Computed values

PdPt2Zr in P4/mmm, #123, spin-orbit: if heavy | the Boltzmann equation for a metal (r²SCAN, scaled by Ziman's formula, with PBEsol's spin-orbit correction) | phonon contribution to the resistivity at 77 K from Ziman's formula with the r2SCAN functional and any spin-orbit coupling (SOC) correction: 2.24 μΩ-cm
Mg4PtCu in I422, spin-orbit: if heavy | the Boltzmann equation for a metal (r²SCAN, scaled by Ziman's formula, with PBEsol's spin-orbit correction) | phonon contribution to the resistivity at 77 K from Ziman's formula with the r2SCAN functional and any spin-orbit coupling (SOC) correction: 1.33 μΩ-cm
CF2Th2 in P-3m1, #164, spin-orbit: if heavy | the Boltzmann equation for a metal (r²SCAN, scaled by Ziman's formula, with PBEsol's spin-orbit correction) | phonon contribution to the resistivity at 77 K from Ziman's formula with the r2SCAN functional and any spin-orbit coupling (SOC) correction: 6.46 μΩ-cm
TaMo2 in I4/mmm, spin-orbit: if heavy | the Boltzmann equation for a metal (r²SCAN, scaled by Ziman's formula, with PBEsol's spin-orbit correction) | phonon contribution to the resistivity at 77 K from Ziman's formula with the r2SCAN functional and any spin-orbit coupling (SOC) correction: 0.53 μΩ-cm
Mo2NTa in P4/nmm, #129, spin-orbit: if heavy | the Boltzmann equation for a metal (r²SCAN, scaled by Ziman's formula, with PBEsol's spin-orbit correction) | phonon contribution to the resistivity at 77 K from Ziman's formula with the r2SCAN functional and any spin-orbit coupling (SOC) correction: 1.93 μΩ-cm
Sb3Sc4Te in Cmmm, #65 | the Boltzmann equation for a metal (r²SCAN, scaled by Ziman's formula, with PBEsol's spin-orbit correction) | phonon contribution to the resistivity at 77 K from Ziman's formula with the r2SCAN functional and any spin-orbit coupling (SOC) correction: 2.75 μΩ-cm
BRe2 in P63/mmc, #194, spin-orbit: if heavy | the Boltzmann equation for a metal (r²SCAN, scaled by Ziman's formula, with PBEsol's spin-orbit correction) | phonon contribution to the resistivity at 77 K from Ziman's formula with the r2SCAN functional and any spin-orbit coupling (SOC) correction: 2.44 μΩ-cm
Bi2InLa in P21/m, #11, spin-orbit: if heavy | the Boltzmann equation for a metal (r²SCAN, scaled by Ziman's formula, with PBEsol's spin-orbit correction) | phonon contribution to the resistivity at 77 K from Ziman's formula with the r2SCAN functional and any spin-orbit coupling (SOC) correction: 11.03 μΩ-cm
Ag2Au3 in P4/m, #83 | the Boltzmann equation for a metal (r²SCAN, scaled by Ziman's formula, with PBEsol's spin-orbit correction) | phonon contribution to the resistivity at 77 K from Ziman's formula with the r2SCAN functional and any spin-orbit coupling (SOC) correction: 0.87 μΩ-cm
kotulskite (palladium monotelluride) in P63/mmc, #194 | the Boltzmann equation for a metal (r²SCAN, scaled by Ziman's formula, with PBEsol's spin-orbit correction) | phonon contribution to the resistivity at 77 K from Ziman's formula with the r2SCAN functional and any spin-orbit coupling (SOC) correction: 7.32 μΩ-cm
Lu3S4 in Cmmm, #65, spin-orbit: if heavy | the Boltzmann equation for a metal (r²SCAN, scaled by Ziman's formula, with PBEsol's spin-orbit correction) | phonon contribution to the resistivity at 77 K from Ziman's formula with the r2SCAN functional and any spin-orbit coupling (SOC) correction: 3.81 μΩ-cm
ε-Ag3Sn in Pmmn, #59 | the Boltzmann equation for a metal (r²SCAN, scaled by Ziman's formula, with PBEsol's spin-orbit correction) | phonon contribution to the resistivity at 77 K from Ziman's formula with the r2SCAN functional and any spin-orbit coupling (SOC) correction: 2.14 μΩ-cm